First-principles data

Compound; Symmetry; Case; Functional; Remark; Result
Ti4InC2P; P-6m2; Sc_Ti center (site 2 of 2), sublattice concentration 1/16; SevenNet-0 (machine-learned potential); -; substitution energy 0.13 eV
wurtzite BP; P63mc; (10-10) surface, 11.0 Å film; PET-MAD-S 1.6 (machine-learned potential); -; surface energy 1.70 J/m2
intermetallic TaV2Co5(100) slab; I4/mmm; film 7.2 angstroms in thickness; MACE-MPA-0 (machine-learned potential); -; surface energy 2.56 J/m2
ordered Hf0.5Ti0.5NiSi4; P1; -; r2SCAN meta-GGA; -; average DOS within approximately ±0.4 eV of the Fermi level 0.367 states/eV per atom
strontium lead telluride (SrPb2Te3); P-3m1; -; MACE-MPA-0 (machine-learned potential); -; frequency of the lowest Γ-point optical mode (negative values denote imaginary frequencies) 40.36 cm-1
intermetallic Pt2Sn3; P63/mmc; Fe_Pt center, Fe doping level: 8.33%; DFT (PBEsol); -; "degree of spin polarisation around E_F -14.54 %; net spin magnetic moment per cell 1.579 μ_B; largest local spin magnetic moment μ_spin 1.658 μ_B"
intermetallic Y5NiPb3; P63/mcm; Au_Ni center, sublattice concentration 1/4; HSE06 hybrid DFT; -; average DOS within approximately ±0.4 eV of the Fermi level 0.542 states/eV per atom
intermetallic CoNiCu2(11-20) slab; R3m; film 3.7 angstroms in thickness; PBEsol+DMFT; -; "largest persistent d-electron local moment in the paramagnet 1.514 μ_B; highest instantaneous on-site magnetic moment of the d electrons 1.830 μ_B; quasiparticle mass enhancement 3.927"
Nb2Pd; I4/mcm; (101) surface, 9.9 Å film; DFT (PBEsol); -; average DOS within approximately ±0.2 eV of the Fermi level 1.184 states/eV per atom
MnAsSe4; C2/m; -; rVV10; -; "a 11.76 Å; unit cell dimension b 3.659 Å; lattice parameter c 6.437 Å; volumetric mass density 5.409 g/cm^3; average nearest-neighbor distance 2.518 Å; cell angle beta (conventional cell) 98.76 °"
intermetallic SrRhZn; -; (100) thin film, thickness ≈ 9 Å, indices referred to the ordered cell; HSE12s; -; vacuum work function 2.95 eV
ordered Pb2SnS2.5Se0.5; Pm; P_S center (site 1 of 5), sublattice concentration 1/20; rVV10; doubtful; substitution energy 1.69 eV
Pd2AsTe; -; (11-20) thin film, approximately 8 Å thick; HSE06 hybrid DFT; -; theoretical band gap 0.00 eV
intermetallic Ba4Mg3; Cmmm; Pb_Mg center, sublattice concentration 1/12; mBEEF; doubtful: it includes the strain energy of another functional's geometry; substitution energy -1.43 eV
ordered PbS0.25Te0.75; C2/m; -; HSE06@PBE; -; theoretical minimum direct energy gap 1.051 eV
hafnium tantalum tin sulfide (Hf2TaSnS8); P3m1; Ti_Hf center (site 2 of 2), sublattice concentration 1/8; MS0; -; average DOS within approximately ±0.4 eV of the Fermi level 0.202 states/eV per atom
molybdenum antimonide (Mo2Sb3); C2/m; Bi_Sb center (site 3 of 3), sublattice concentration 1/18; HSE06 hybrid DFT; doubtful: it includes the strain energy of another functional's geometry; substitution energy 0.76 eV
intermetallic Fe2Pd6Au(010) slab; Fmmm; film 11.4 angstroms in thickness; DFT (PBEsol); -; vacuum work function 4.97 eV
Fe6SiGe2; P31m; neutral Fe vacancy (13-fold site), 27-atom cell, from the pure elements; r2SCAN+rVV10; -; E_f 1.02 eV
tin molybdenum selenide (SnMoSe4); Cm; two-dimensional (2D) nanosheet, N = 4 layers; DFT-LDA; -; vacuum work function 5.62 eV
potassium palladium fluoride (K2PdF4); P4/mmm; neutral V_Pd center, supercell of 28 atoms; DFT-LDA; doubtful: the moment doesn't fit the electron count, so bands are partly filled on this k-mesh; "net spin magnetic moment per cell 0.729 μ_B; largest local spin magnetic moment μ_spin 0.185 μ_B"
ordered GaSe0.75S0.25; C2/m; two-dimensional (2D) nanosheet, 1 ML; HISS+SOC; doubtful; electron affinity (EA) 3.38 eV
platinum gallium silicide (PtGaSi); F-43m; Pb_Si center, sublattice concentration 1/8; r2SCAN meta-GGA; -; average DOS within approximately ±0.4 eV of the Fermi level 0.298 states/eV per atom
cesium chloride (CsCl2); P-1; -; HISS; -; "theoretical largest spacing between adjacent energy levels near the Fermi level 3.936 eV; theoretical electronic gap between occupied and empty levels 3.936 eV"